r2SCAN meta-GGA run on Mo13Mn3 (space group Amm2) finished: computed band gap = 0.00 eV
r2SCAN+rVV10 run on SnMgBaTe3 (space group P21/m) finished: bulk modulus = 21 GPa
r2SCAN meta-GGA run on PtScLa (space group P4/nmm) finished: formation energy = -0.99 eV/atom
r2SCAN+U run on Fe5WP6O24 (space group P1) finished: distance to the next valence band of its spin = 0.18 eV, distance to the valence top of the other spin = 1.09 eV
r2SCAN meta-GGA run on Sr2YBiCu2O7 (space group Ima2) finished: hole mass (along b) = 0.43 m_e, hole mass (along c) = 0.54 m_e, hole mass (along a) = 20 m_e
r2SCAN meta-GGA run on Al2YLa2 (space group Immm) finished: shear modulus = 24.7 GPa, Young's modulus = 63.5 GPa, Poisson ratio = 0.28, density = 4.91 g/cm³, hydrostatic bulk modulus = 45.3 GPa, universal anisotropy index = 2.0
r2SCAN+U+rVV10 run on Fe2LiCsBr8 (space group C2/m) finished: electron mass (at 14° from the normal to the bc plane) = 29 m_e, electron mass (along b) = 38 m_e, electron mass (at 14° from c) = 48 m_e
r2SCAN meta-GGA run on V2GdPmO8 (space group I-4m2) finished: mean electron effective mass = 1.20 m_e
r2SCAN meta-GGA run on NbMgSc2C (space group P4/mmm) finished: nearest neighbours (Nb–C) = 2.20 Å, nearest neighbours (Sc–C) = 2.27 Å, nearest neighbours (Sc–Mg) = 3.16 Å
r2SCAN meta-GGA run on Al3Zr5S (space group P63/mcm) finished: quadrupole coupling size (S) = 5.10 MHz, highest NQR line (S) = 2.55 MHz
r2SCAN meta-GGA run on AmTeO5 (space group P-1) finished: electron density of states mass = 15 m_e, effective density of conduction states at 300 K = 1.4e+21 per cm³, distance to the next conduction band of its spin = 0.07 eV, hole mass = 7.6 m_e, hole density of states mass = 9.0 m_e, effective density of valence states at 300 K = 6.8e+20 per cm³
r2SCAN meta-GGA run on LaMg2Pt (space group Cmcm) finished: quadrupole coupling size (Mg) = 3.74 MHz, highest NQR line (Mg) = 1.03 MHz
r2SCAN meta-GGA run on Ga5Cu6Ba3 (space group Immm) finished: unscreened plasma energy of free electrons = 3.54 eV, least unscreened plasma energy over polarisations = 2.64 eV, lowest plasmon = 11.09 eV, plasmonic quality −ε1/ε2 at 633 nm = 0.47, sunlight absorbed by an opaque piece = 37 %, daylight through a 10 nm film = 34 %
r2SCAN meta-GGA run on Ti3Bi4O12 (space group Aea2) finished: bulk modulus = 77 GPa
r2SCAN+U run on TlNiS2O8 (space group C2/m) finished: states at Fermi level with spin-orbit coupling = 0.08 per eV per atom
r2SCAN meta-GGA run on Ca2As3 (space group P2/c) finished: electron density of states mass = 0.60 m_e, effective density of conduction states at 300 K = 1.2e+19 per cm³, distance to the next conduction band = 0.44 eV, hole mass = 0.62 m_e, hole density of states mass = 0.99 m_e, effective density of valence states at 300 K = 2.5e+19 per cm³
r2SCAN+rVV10 run on La8PSe4S3 (space group R-3m) finished: daylight through a 10 nm film = 79 %, width of hyperbolic range = 0.00 eV, mean interband ε2 from 800 to 2500 nm = 17
r2SCAN meta-GGA run on Ca2PtIn (space group P4/mmm) finished: wavelength (dip in reflectance) = 390 nm, reflectance (dip in reflectance) = 31 %
r2SCAN meta-GGA run on Al3Au4La2Si (space group P-4m2) finished: shear modulus = 43.5 GPa, Young's modulus = 115 GPa, Poisson ratio = 0.32, density = 9.53 g/cm³, hydrostatic bulk modulus = 104 GPa, universal anisotropy index = 0.36
r2SCAN+rVV10 shifted to the HSE06 gap run on RbHCl2 (space group R-3m) finished: refractive index at 589 nm (across c) = 1.44, refractive index at 589 nm (along c) = 1.61
r2SCAN+rVV10 run on Ti2AgTe4 (space group P2/m) finished: electrons per atom (filled shells, Te 5p) = 4.5, band centre from the Fermi level (filled shells, Te 5p) = -3.16 eV
r2SCAN+U run on Mn8O13F3 (space group P1) finished: mean Bader basin volume (Mn) = 7.1 Å³, mean Bader basin volume (O) = 11.3 Å³, mean Bader basin volume (F) = 10.7 Å³
r2SCAN meta-GGA run on Bi3Mn2 (space group R-3c) finished: formation energy = 0.07 eV/atom
r2SCAN+U run on FeNa4O3 (space group Cc) finished: electron mass (at 7° from the normal to the bc plane) = 0.57 m_e, electron mass (along b) = 0.64 m_e, electron mass (at 7° from c) = 0.75 m_e